First-principles data

| compound | space group | system | functional | remark | result |
|---|---|---|---|---|---|
| Al₄P₃As(010) | Cm | 7.8 Å thick | PBE0@PBE | - | theoretical E_g 2.67 eV |
| Rb₂Cd₈As₃P₃ | P2/m | - | GGA-PBEsol | doubtful: it includes the strain energy of another functional's geometry | formation enthalpy -0.18 eV per atom |
| Sn₂Si₃Ge₅C₁₀ | C2 | - | r2SCAN meta-GGA | - | volume per atom 12.2 Å3/atom |
| Hf₄SeS₇ | - | 2D form | HSE06 hybrid DFT | - | EA 4.93 eV |
| o-hafnium oxide(010) | Pca2₁ | 15.2 Å thick | MACE-MPA-0 (machine-learned potential) | - | specific surface energy 1.64 J m⁻² |
| Ti₄GeSi₇ | C2 | neutral interstitial O atom, supercell size: 24 atoms, reference: pure elements | GGA-PBEsol | - | formation energy -0.99 eV |
| InAlGa₂P₄(010) | Cm | 9.9 Å thick | r2SCAN meta-GGA | doubtful: it includes the strain energy of another functional's geometry | specific surface energy 0.76 J m⁻² |
| tetragonal LaOBiS₂ | - | 2D form, 1 layer thick | DFT-LDA | - | IP 5.38 eV |